Simulation summary

r²SCAN predicts that yttrium ruthenium silicide (YRuSi) (space group P4/nmm, No. 129) has a unit-cell parameter a of 4.206 Å, a c-axis length of 6.505 Å, a volumetric mass density of 6.293 g/cm^3, a mean nearest-neighbor separation of 2.603 Å and a separation of the closest pair of atoms of 2.428 Å.

PBEsol predicts that intermetallic Nb₅Mo (space group C2/m, No. 12) has a unit-cell parameter a of 7.953 Å, a cell length b of 4.575 Å, a c-axis length of 5.629 Å, a volumetric mass density of 9.089 g/cm^3, a mean nearest-neighbor separation of 2.791 Å and a mean bond length at the Mo site for 8-fold coordination of 2.802 Å.

r²SCAN gives RbKAgP (space group Amm2) a unit-cell parameter a of 6.023 Å, a cell length b of 10.10 Å and a c-axis length of 7.836 Å.

HSE06 gives HgSe₃Te₃Zn₅ (space group P3m1, No. 156) a unit-cell parameter a of 4.240 Å and a c-axis length of 20.87 Å.

r²SCAN predicts that ordered Mg₀.₂₅Zn₀.₇₅O (space group Cmmm, No. 65) has a unit-cell parameter a of 6.018 Å, a cell length b of 8.513 Å and a c-axis length of 3.015 Å.

r²SCAN predicts that Ga_Si (site 1 of 3) in C₈Nb₂Si₃W₃ (space group P3m1, No. 156) (x_Ga = 8.33%) has a unit-cell parameter a of 3.183 Å, a c-axis length of 22.42 Å, a doped-site bond distance d_avg, averaged over the 4 nearest neighbours of 2.046 Å and a ΔV/V (per-atom volumes) of 0.433 %.

r²SCAN predicts that Ga_W in zinc tungsten oxide (ZnWO₄) (space group P2/c, No. 13) (x_Ga = 12.5%) has a unit-cell parameter a of 4.654 Å, a cell length b of 5.731 Å, a c-axis length of 4.936 Å, a doped-site bond distance d_avg, averaged over the 6 nearest neighbours of 1.978 Å and a ΔV/V (per-atom volumes) of 0.132 %.

r²SCAN gives intermetallic ZrAuZn₂ (space group Cmcm, No. 63) a unit-cell parameter a of 6.345 Å, a cell length b of 9.776 Å, a c-axis length of 4.363 Å, a volumetric mass density of 10.28 g/cm^3, a mean nearest-neighbor separation of 2.729 Å and a mean bond length at the Au site for 12-fold coordination of 2.884 Å.

r²SCAN predicts that Ag_Al in L21 AlCu₂Ti (1 in every 8 substituted) has a unit-cell parameter a of 5.989 Å, a doped-site bond distance d_avg, averaged over the 8 nearest neighbours of 2.651 Å and a ΔV/V (per-atom volumes) of 0.443 %.

r²SCAN predicts that Hg_Zn in intermetallic YScAgZn (space group F-43m, No. 216) (1 in every 8 substituted) has a unit-cell parameter a of 7.008 Å, a doped-site bond distance d_avg, averaged over the 8 nearest neighbours of 3.078 Å and a ΔV/V (per-atom volumes) of 0.817 %.

r²SCAN predicts that Cd2Sn2P3Sb (space group C2) has a unit-cell parameter a of 13.32 Å, a cell length b of 6.061 Å, a c-axis length of 6.122 Å, a volumetric mass density of 5.086 g/cm^3, a mean nearest-neighbor separation of 2.576 Å and an angle between the a and c axes of the conventional cell of 116.6 °.

r²SCAN predicts that Y6AsN2S2 (space group C2/m) has a unit-cell parameter a of 6.424 Å, a cell length b of 11.30 Å and a c-axis length of 6.554 Å.

HSE06 gives CdZn3STe3 (space group Cm) a unit-cell parameter a of 7.452 Å, a cell length b of 4.305 Å, a c-axis length of 14.21 Å, a volumetric mass density of 5.353 g/cm^3, a mean nearest-neighbor separation of 2.565 Å and a mean bond length at the S site for 4-fold coordination of 2.536 Å.

r²SCAN gives lanthanum zinc silicide (LaZnSi) (space group P-6m2, No. 187) a unit-cell parameter a of 4.209 Å and a c-axis length of 4.424 Å.

r²SCAN gives Ni_Pd (next to 4 Au, 7 Pd and 1 W) in intermetallic WPd₄Au (space group Pmmm, No. 47) (1 in every 24 substituted) a unit-cell parameter a of 2.788 Å, a cell length b of 3.966 Å, a c-axis length of 8.246 Å, a doped-site bond distance d_avg, averaged over the 12 nearest neighbours of 2.769 Å and a ΔV/V (per-atom volumes) of -0.639 %.

r²SCAN predicts that Mn_Si (site 2 of 2) in 4H-CSi (1 in every 16 substituted) has a unit-cell parameter a of 3.084 Å, a c-axis length of 10.12 Å, a doped-site bond distance d_avg, averaged over the 4 nearest neighbours of 1.965 Å and a ΔV/V (per-atom volumes) of 0.911 %.